- CdSbO3 (R3): DFT (PBEsol) static relative permittivity 34.5
- CsUO3Br (P21/m): DFT (PBEsol) static relative permittivity 10.3
- K4LiAg3Se4 (I-42m): DFT (PBEsol) (remark: doubtful) static relative permittivity 11.7
- Sc2Ga3AlN6 (Cmmm): DFT (PBEsol) (remark: doubtful) static relative permittivity 81.2
- Sr2SnTiO6 (Fm-3m): DFT (PBEsol) static relative permittivity 49.4
- Al6SbPAs4 (Cm): DFT (PBEsol) static relative permittivity 11.8
- YLuSb2O8 (C2): DFT (PBEsol) static relative permittivity 14.8
- AlVO4 (Cmcm): DFT (PBEsol) static relative permittivity 9.3
- V4Co4SiGe3 (P-43m): DFT (PBEsol) (remark: doubtful) static relative permittivity 43.2
- K4NiPdTe4 (C2/m): DFT (PBEsol) (remark: doubtful) static relative permittivity 12.3
- Rb5CuBiSb (R3m): DFT (PBEsol) (remark: doubtful) static relative permittivity 15.5
- Lu4S5O3 (Cm): r²SCAN+D4 static relative permittivity 13.7
- SnGeN2 (Ima2): r²SCAN+D3(BJ) static relative permittivity 24.8
- Li2CdSiTe4 (I-42m): DFT (PBEsol) (remark: doubtful) static relative permittivity 9.8
- SrPbSe2 (R-3m): DFT (PBEsol) static relative permittivity 25.8
- Li3AlGa2O6 (C2/m): DFT (PBEsol) static relative permittivity 14.4
- Hf3TiO8 (Immm): DFT (PBEsol) static relative permittivity 50.1
- MgLaCuP2 (P3m1): DFT (PBEsol) (remark: doubtful) static relative permittivity 21.9
- NaAu3TiTe4 (P-43m): DFT (PBEsol) (remark: doubtful) static relative permittivity 12.2
- Be3Zn2CdSe3Te3 (P31m): DFT (PBEsol) static relative permittivity 9.5
- La2YLu3O9 (P3m1): r²SCAN+D3(BJ) static relative permittivity 20.9
- Li2Cd2In2Te5Se (P1): DFT (PBEsol) (remark: doubtful) static relative permittivity 10.9
- Rb2LiAs (Cmcm): DFT (PBEsol) (remark: doubtful) static relative permittivity 12.8
- Ba2SrO3 (Immm): r²SCAN+D3(BJ) static relative permittivity 37.2
- Na2ScSbSeS3 (Pm): DFT (PBEsol) static relative permittivity 28.1
- ScSi2TaO8 (I-4m2): DFT (PBEsol) static relative permittivity 13.5
- La2YLuO4Te2 (Amm2): DFT (PBEsol) static relative permittivity 22.6
- Mg2SnSiN4 (I-42m): DFT (PBEsol) static relative permittivity 9.6
- Zn4TeS3 (P-43m): DFT (PBEsol) (remark: doubtful) static relative permittivity 10.0
- SnGe2Si3N8 (Cc): DFT (PBEsol) static relative permittivity 9.9
- BeZn3Se2S2 (Cmm2): DFT (PBEsol) static relative permittivity 9.2
- RbBaRhF6 (F-43m): DFT (PBEsol) static relative permittivity 14.4